Relaxed structures from a DFT study of these cases, among others:
- the reaction Al* + F* + C2H6(g) → Al(C2H5)* + HF(g) at a top Al atom (originally bonded to 5 F) on α-AlF3(11-20)
- the reaction Al(C2H5)* + 2 F* → Al vacancy + AlF2(C2H5)(g) at a top Al atom (originally bonded to 5 F) on α-AlF3(11-20)
- the reaction Al* + 3 F* → Al vacancy + AlF3(g) at a top Al atom (originally bonded to 5 F) on α-AlF3(11-20)
- the reaction Al* + 3 F* + C2H6(g) → Al vacancy + AlF2(C2H5)(g) + HF(g) at a top Al atom (originally bonded to 5 F) on α-AlF3(11-20)
- the vacancy left by removing a top Al atom (originally bonded to 5 F) and 3 F on α-AlF3(11-20)
- the etch reaction AlF3(s) + C2H6(g) → AlF2(C2H5)(g) + HF(g) of bulk AlF3 (R-3c)
- gaseous AlF2(C2H5)
- the reaction Al* + F* + Zn(C2H5)2(g) → Al(C2H5)* + ZnF(C2H5)(g) at a top Al atom (originally bonded to 5 F) on α-AlF3(11-20)

They can include metastable forms and reference structures, such as a clean host or a free molecule. Learned potentials proposed many of the starting structures, and made any amorphous part.

A slab (Al32C2F95H5), relaxed in r2SCAN+rVV10 with the first 20 atoms held:
134
Lattice="11.8504 0 0 4.3882 11.694 0 0 0 30" pbc="T T F"
F 0.965 1.328 6.005
F 8.915 1.521 6.021
F 5.028 4.251 6.005
F 12.96 4.435 6.013
F 9.062 7.156 6.022
F 5.164 7.356 6.008
F 13.143 10.1 6.006
F 9.213 10.267 6
F 6.961 2.878 6.901
F 11.018 5.801 6.902
F 15.077 8.724 6.902
F 7.287 11.648 6.902
Al 1.901 1.391 7.354
Al 7.961 1.445 7.357
Al 5.964 4.315 7.354
Al 12.016 4.366 7.356
Al 10.017 7.234 7.358
Al 4.225 7.288 7.354
Al 8.283 10.21 7.353
Al 14.081 10.161 7.354
F 12.883 2.877 7.973
F 5.095 5.801 7.972
F 9.153 8.725 7.973
F 13.212 11.648 7.974
F 6.494 0.764 8.128
F 3.366 2.068 8.13
F 10.553 3.691 8.135
F 7.428 4.994 8.127
F 2.762 6.608 8.129
F 11.484 7.915 8.126
F 6.821 9.535 8.137
F 15.545 10.842 8.128
F 1.315 0.501 8.758
F 8.548 2.333 8.763
F 5.374 3.424 8.756
F 12.602 5.256 8.758
F 9.436 6.347 8.764
F 4.81 8.178 8.759
F 13.491 9.27 8.756
F 8.873 11.102 8.754
F 10.858 1.421 9.239
F 3.062 4.337 9.234
F 7.122 7.265 9.239
F 11.181 10.185 9.233
Al 3.95 2.849 9.664
Al 9.974 2.912 9.671
Al 8.008 5.774 9.664
Al 14.027 5.827 9.664
Al 12.066 8.695 9.662
Al 6.231 8.751 9.67
Al 16.128 11.622 9.664
Al 10.297 11.675 9.663
F 4.931 1.415 10.121
F 8.986 4.341 10.127
F 13.048 7.263 10.121
F 5.253 10.187 10.124
F 7.319 0.605 10.569
F 2.548 2.221 10.579
F 11.376 3.536 10.589
F 6.596 5.151 10.564
F 3.584 6.448 10.573
F 10.656 8.07 10.567
F 7.634 9.374 10.587
F 14.718 10.996 10.569
F 13.411 4.989 11.149
F 12.687 9.536 11.149
F 0.511 0.765 11.154
F 9.353 2.071 11.155
F 4.572 3.684 11.152
F 8.629 6.608 11.155
F 5.603 7.915 11.158
F 9.668 10.841 11.152
F 6.966 2.882 11.585
F 11.021 5.803 11.612
F 15.069 8.72 11.605
F 7.278 11.64 11.613
Al 1.917 1.387 12.064
Al 7.943 1.449 12.052
Al 5.982 4.311 12.05
Al 12.015 4.379 12.08
Al 10.037 7.234 12.058
Al 4.192 7.28 12.065
Al 8.266 10.212 12.067
Al 14.095 10.159 12.055
F 12.89 2.876 12.496
F 5.098 5.798 12.493
F 9.15 8.723 12.492
F 13.216 11.655 12.488
F 7.415 4.887 12.947
F 6.514 0.883 12.955
F 3.346 1.941 12.983
F 10.585 3.803 12.985
F 2.781 6.707 12.981
F 11.454 7.824 12.956
F 6.855 9.639 13.003
F 15.526 10.733 12.957
F 1.327 0.61 13.603
F 8.521 2.235 13.592
F 5.421 3.518 13.587
F 12.61 5.152 13.605
F 9.452 6.454 13.599
F 4.786 8.069 13.596
F 13.515 9.391 13.595
F 8.857 10.995 13.6
F 11.19 10.203 13.716
F 10.85 1.42 13.761
F 3.085 4.315 13.761
F 7.132 7.27 13.764
Al 3.954 2.847 14.364
Al 9.983 2.908 14.374
Al 2.225 5.837 14.443
Al 7.981 5.769 14.358
Al 6.234 8.741 14.386
Al 12.04 8.715 14.356
Al 16.097 11.619 14.364
Al 10.331 11.676 14.355
F 4.948 1.408 14.823
F 8.985 4.347 14.832
F 13.007 7.29 14.818
F 5.254 10.195 14.827
F 6.896 0.043 15.695
F 10.908 2.964 15.733
F 6.986 5.653 15.669
F 11.079 8.683 15.694
F 15.141 11.53 15.7
F 3.089 2.809 15.766
H 4.341 5.644 15.751
F 7.076 8.731 15.797
C 3.326 5.96 16.038
H 3.612 8.146 15.999
C 3.398 7.339 16.71
H 3.017 5.208 16.772
H 14.303 7.599 17.187
H 4.174 7.373 17.477

A slab (Al32C2F95H5), relaxed in r2SCAN+rVV10 with the first 20 atoms held:
134
Lattice="11.8504 0 0 4.3882 11.694 0 0 0 30" pbc="T T F"
F 0.965 1.328 6.005
F 8.915 1.521 6.021
F 5.028 4.251 6.005
F 12.96 4.435 6.013
F 9.062 7.156 6.022
F 5.164 7.356 6.008
F 13.143 10.1 6.006
F 9.213 10.267 6
F 6.961 2.878 6.901
F 11.018 5.801 6.902
F 15.077 8.724 6.902
F 7.287 11.648 6.902
Al 1.901 1.391 7.354
Al 7.961 1.445 7.357
Al 5.964 4.315 7.354
Al 12.016 4.366 7.356
Al 10.017 7.234 7.358
Al 4.225 7.288 7.354
Al 8.283 10.21 7.353
Al 14.081 10.161 7.354
F 12.882 2.877 7.973
F 5.094 5.801 7.972
F 9.154 8.725 7.973
F 13.211 11.648 7.974
F 6.494 0.764 8.127
F 3.366 2.07 8.127
F 10.555 3.693 8.14
F 7.428 4.993 8.127
F 2.763 6.61 8.135
F 11.484 7.914 8.126
F 6.82 9.534 8.133
F 15.545 10.843 8.126
F 1.315 0.501 8.757
F 8.549 2.333 8.763
F 5.373 3.424 8.755
F 12.601 5.254 8.76
F 9.436 6.346 8.764
F 4.81 8.18 8.756
F 13.49 9.27 8.755
F 8.872 11.103 8.753
F 10.858 1.421 9.239
F 3.061 4.338 9.236
F 7.123 7.264 9.233
F 11.177 10.183 9.231
Al 3.949 2.849 9.663
Al 9.975 2.912 9.674
Al 8.008 5.774 9.664
Al 14.024 5.827 9.668
Al 6.233 8.75 9.667
Al 12.065 8.695 9.663
Al 16.128 11.622 9.663
Al 10.296 11.675 9.661
F 4.931 1.416 10.12
F 8.987 4.342 10.127
F 13.046 7.263 10.123
F 5.255 10.187 10.123
F 7.319 0.603 10.566
F 2.544 2.219 10.572
F 11.373 3.533 10.604
F 6.596 5.15 10.565
F 3.577 6.442 10.588
F 10.659 8.063 10.569
F 7.638 9.371 10.582
F 14.72 10.992 10.566
F 5.602 7.908 11.144
F 12.684 9.541 11.147
F 9.668 10.839 11.149
F 0.509 0.767 11.152
F 9.352 2.073 11.158
F 4.57 3.687 11.152
F 13.406 4.994 11.157
F 8.628 6.61 11.154
F 6.963 2.878 11.582
F 11.014 5.793 11.625
F 15.055 8.71 11.603
F 7.277 11.637 11.603
Al 7.94 1.446 12.049
Al 1.919 1.383 12.059
Al 5.982 4.309 12.052
Al 12.017 4.376 12.093
Al 10.036 7.232 12.061
Al 4.197 7.283 12.067
Al 8.266 10.21 12.063
Al 14.097 10.159 12.053
F 12.905 2.879 12.502
F 5.108 5.801 12.499
F 9.154 8.723 12.49
F 13.221 11.658 12.484
F 7.418 4.879 12.947
F 6.512 0.88 12.952
F 3.359 1.942 12.957
F 10.606 3.794 13.023
F 2.815 6.706 13.032
F 11.461 7.813 12.954
F 6.857 9.637 12.995
F 15.533 10.729 12.952
F 1.332 0.605 13.596
F 8.516 2.23 13.592
F 5.421 3.507 13.587
F 12.623 5.156 13.615
F 9.444 6.458 13.602
F 4.798 8.109 13.562
F 13.512 9.402 13.592
F 8.855 11.001 13.595
F 11.185 10.199 13.702
F 10.859 1.418 13.771
F 3.122 4.336 13.795
F 7.115 7.258 13.772
Al 12.036 8.719 14.349
Al 3.946 2.826 14.355
Al 9.967 2.89 14.392
Al 7.977 5.764 14.36
Al 6.243 8.748 14.39
Al 16.103 11.612 14.364
Al 10.331 11.67 14.351
Al 2.224 5.83 14.477
F 4.958 1.409 14.828
F 8.987 4.348 14.832
F 13.033 7.321 14.825
F 5.269 10.198 14.838
F 6.901 0.031 15.687
F 2.994 2.705 15.697
F 6.982 5.638 15.671
F 11.052 8.668 15.67
F 15.135 11.497 15.69
F 10.805 2.881 15.806
F 7.161 8.779 15.757
H 4.919 7.074 15.93
H 3.466 8.094 16.106
C 3.096 5.914 16.214
H 3.691 5.028 16.443
C 3.956 7.175 16.442
H 2.292 5.907 16.961
H 4.195 7.314 17.497

A slab (Al32C2F95H5), relaxed in r2SCAN+rVV10 with the first 20 atoms held:
134
Lattice="11.8504 0 0 4.3882 11.694 0 0 0 30" pbc="T T F"
F 0.965 1.328 6.005
F 8.915 1.521 6.021
F 5.028 4.251 6.005
F 12.96 4.435 6.013
F 9.062 7.156 6.022
F 5.164 7.356 6.008
F 13.143 10.1 6.006
F 9.213 10.267 6
F 6.961 2.878 6.901
F 11.018 5.801 6.902
F 15.077 8.724 6.902
F 7.287 11.648 6.902
Al 1.901 1.391 7.354
Al 7.961 1.445 7.357
Al 5.964 4.315 7.354
Al 12.016 4.366 7.356
Al 10.017 7.234 7.358
Al 4.225 7.288 7.354
Al 8.283 10.21 7.353
Al 14.081 10.161 7.354
F 12.882 2.877 7.973
F 5.094 5.801 7.972
F 9.154 8.725 7.973
F 13.211 11.648 7.974
F 6.493 0.764 8.127
F 3.366 2.07 8.127
F 10.555 3.694 8.14
F 7.428 4.993 8.129
F 2.763 6.61 8.135
F 11.484 7.914 8.127
F 6.821 9.534 8.134
F 15.546 10.843 8.124
F 1.316 0.5 8.757
F 8.55 2.334 8.762
F 5.373 3.425 8.755
F 12.601 5.255 8.76
F 9.437 6.347 8.764
F 4.811 8.18 8.755
F 13.49 9.27 8.755
F 8.871 11.103 8.754
F 10.859 1.423 9.237
F 3.059 4.336 9.236
F 7.126 7.265 9.234
F 11.176 10.183 9.231
Al 3.949 2.849 9.664
Al 9.976 2.913 9.674
Al 8.009 5.775 9.666
Al 14.024 5.826 9.668
Al 12.064 8.695 9.663
Al 6.233 8.75 9.668
Al 16.128 11.623 9.661
Al 10.295 11.674 9.662
F 4.931 1.416 10.121
F 8.988 4.342 10.128
F 13.046 7.263 10.122
F 5.254 10.187 10.122
F 7.319 0.604 10.564
F 2.544 2.218 10.573
F 11.374 3.535 10.603
F 6.599 5.152 10.569
F 3.578 6.441 10.586
F 10.659 8.064 10.572
F 7.635 9.371 10.586
F 14.718 10.993 10.56
F 5.602 7.908 11.143
F 12.682 9.541 11.146
F 9.667 10.839 11.15
F 0.508 0.767 11.152
F 9.353 2.073 11.156
F 4.572 3.687 11.152
F 13.407 4.995 11.157
F 8.63 6.609 11.157
F 6.967 2.882 11.583
F 11.017 5.796 11.631
F 15.053 8.708 11.594
F 7.275 11.635 11.607
Al 7.94 1.447 12.047
Al 14.097 10.159 12.047
Al 1.918 1.382 12.06
Al 5.983 4.31 12.054
Al 12.018 4.376 12.094
Al 10.037 7.233 12.065
Al 4.196 7.283 12.064
Al 8.264 10.21 12.069
F 12.906 2.88 12.503
F 5.107 5.802 12.497
F 9.151 8.723 12.494
F 13.221 11.657 12.48
F 6.511 0.881 12.949
F 15.537 10.728 12.938
F 3.358 1.943 12.957
F 10.607 3.795 13.022
F 7.413 4.883 12.959
F 2.816 6.706 13.03
F 11.458 7.818 12.963
F 6.859 9.635 13.006
F 1.33 0.603 13.597
F 8.515 2.229 13.59
F 5.421 3.505 13.586
F 12.625 5.154 13.617
F 9.442 6.462 13.606
F 4.796 8.116 13.552
F 13.516 9.404 13.588
F 8.857 11.002 13.597
F 11.187 10.201 13.708
F 10.862 1.42 13.752
F 3.127 4.339 13.797
F 7.105 7.253 13.799
Al 3.946 2.827 14.355
Al 9.969 2.885 14.388
Al 7.983 5.762 14.372
Al 6.234 8.75 14.4
Al 12.045 8.725 14.354
Al 16.093 11.613 14.354
Al 10.334 11.675 14.352
Al 2.225 5.831 14.476
F 4.958 1.41 14.829
F 8.998 4.345 14.83
F 13.039 7.323 14.819
F 5.253 10.199 14.842
F 6.909 0.043 15.684
F 2.99 2.706 15.695
F 7.018 5.631 15.703
F 11.081 8.685 15.69
F 15.096 11.493 15.659
F 10.801 2.859 15.804
H 4.97 6.945 15.844
F 7.151 8.797 15.766
H 3.588 8.056 16.079
C 3.088 5.909 16.218
C 4.038 7.111 16.398
H 3.618 4.991 16.481
H 2.286 5.992 16.962
H 4.339 7.238 17.439

A slab (Al32C2F95H5), relaxed in r2SCAN+rVV10 with the first 20 atoms held:
134
Lattice="11.8504 0 0 4.3882 11.694 0 0 0 30" pbc="T T F"
F 0.965 1.328 6.005
F 8.915 1.521 6.021
F 5.028 4.251 6.005
F 12.96 4.435 6.013
F 9.062 7.156 6.022
F 5.164 7.356 6.008
F 13.143 10.1 6.006
F 9.213 10.267 6
F 6.961 2.878 6.901
F 11.018 5.801 6.902
F 15.077 8.724 6.902
F 7.287 11.648 6.902
Al 1.901 1.391 7.354
Al 7.961 1.445 7.357
Al 5.964 4.315 7.354
Al 12.016 4.366 7.356
Al 10.017 7.234 7.358
Al 4.225 7.288 7.354
Al 8.283 10.21 7.353
Al 14.081 10.161 7.354
F 12.882 2.877 7.972
F 5.093 5.803 7.969
F 9.154 8.727 7.974
F 13.214 11.649 7.976
F 6.495 0.761 8.112
F 3.357 2.069 8.148
F 10.556 3.693 8.141
F 2.77 6.606 8.148
F 6.813 9.523 8.127
F 15.544 10.842 8.138
F 7.422 4.993 8.155
F 11.47 7.891 8.166
F 13.484 9.25 8.731
F 8.871 11.126 8.721
F 1.319 0.507 8.767
F 8.547 2.336 8.761
F 5.372 3.431 8.76
F 12.608 5.247 8.764
F 9.441 6.352 8.767
F 4.791 8.169 8.77
F 10.861 1.424 9.245
F 11.174 10.171 9.217
F 3.068 4.336 9.256
F 7.121 7.26 9.251
Al 10.298 11.667 9.641
Al 3.959 2.846 9.674
Al 9.97 2.912 9.672
Al 8.032 5.792 9.697
Al 14.028 5.824 9.677
Al 6.211 8.735 9.665
Al 12.072 8.695 9.678
Al 16.135 11.627 9.676
F 4.942 1.42 10.113
F 8.995 4.346 10.135
F 13.057 7.254 10.128
F 5.258 10.184 10.127
F 7.316 0.586 10.554
F 2.576 2.243 10.637
F 11.37 3.56 10.599
F 6.599 5.185 10.583
F 3.569 6.425 10.633
F 7.614 9.347 10.556
F 14.76 10.974 10.592
F 10.722 8.103 10.691
F 9.356 2.077 11.149
F 12.749 9.549 11.095
F 9.593 10.822 11.056
F 0.502 0.797 11.167
F 4.585 3.674 11.175
F 13.413 4.983 11.171
F 8.704 6.613 11.179
F 5.586 7.894 11.172
F 6.996 2.893 11.516
F 7.205 11.631 11.543
F 11.086 5.866 11.727
F 15.066 8.685 11.68
Al 7.93 1.444 12.036
Al 6.012 4.291 12.037
Al 8.214 10.208 12.003
Al 1.926 1.381 12.09
Al 12.004 4.376 12.082
Al 4.196 7.257 12.112
Al 14.092 10.157 12.077
Al 10.08 7.289 12.191
F 12.92 2.89 12.529
F 5.093 5.751 12.541
F 9.074 8.727 12.507
F 13.251 11.69 12.453
F 6.47 0.955 12.917
F 7.435 4.871 12.927
F 10.585 3.806 12.998
F 6.811 9.637 12.978
F 11.124 10.257 12.98
F 15.511 10.724 13.014
F 3.383 1.851 13.095
F 2.801 6.642 13.104
F 11.361 7.875 13.294
F 8.76 11.131 13.413
F 1.321 0.613 13.62
F 8.51 2.25 13.575
F 5.534 3.4 13.583
F 12.635 5.124 13.631
F 4.783 8.033 13.645
F 13.437 9.414 13.556
F 9.414 6.431 13.659
F 10.825 1.407 13.785
F 7.119 7.258 13.771
F 3.235 4.178 13.88
Al 10.358 11.433 14.165
Al 4.198 2.636 14.439
Al 9.967 2.905 14.374
Al 2.302 5.558 14.403
Al 7.937 5.74 14.363
Al 6.242 8.742 14.383
Al 11.814 9.324 14.393
Al 16.104 11.622 14.399
F 5.257 10.182 14.838
F 5.191 1.177 14.943
F 8.944 4.322 14.863
F 11.96 11.252 14.925
F 10.132 9.836 15.04
F 6.851 5.559 15.596
F 10.928 3.01 15.71
F 12.34 8.431 15.68
F 7.057 8.693 15.811
F 15.308 11.656 15.835
F 3.523 2.809 15.927
C 2.445 6.066 16.237
H 14.296 7.156 16.319
H 3.42 5.72 16.598
H 12.194 5.859 16.804
H 13.137 4.39 17.063
C 13.17 5.48 17.111
H 13.311 5.76 18.156
